crystal & space group & system & theory & γ_surf [J/m²] \\
\hline
Ag2ZnGa & Pmm2 & (110) slab & r2SCAN meta-GGA & 0.6 \\
Hf4NiGe4 & Pnma & (120) slab, NSP calculation & GGA-PBEsol & 1.7 \\